bare Mo(110), reaction [C4H9S]* + MoCl5 → Cl* + [C4H9S]MoCl4* at a full inhibitor layer of butanethiol (bound by BuSH → C4H9S* + ½ H2; 5.9 per nm²), less one molecule per cell,, 1.54 nm² cell by r2SCAN+rVV10 (remark: not checked against measurements; other bonds change too) -> ΔE, separated reactants → adsorbed products -4.33 eV
surface reaction RuO(CH₃)F₃* + H* ⟶ RuOF₃* + CH₄* on the Ru(0001) slab by r2SCAN+rVV10//rev-vdW-DF2 (remark: this method puts whole depositions too far uphill) -> reaction energy with each species adsorbed separately 0.12 eV